crystal, symmetry, case, theory, remark, workfunction [eV]
Au8ZnAl2(001), No. 2, 19.8 Å film, HSE06, "doubtful: the cells may differ in a second way, such as a distortion that only some of them made, so their differences needn't come from the stated change", 4.88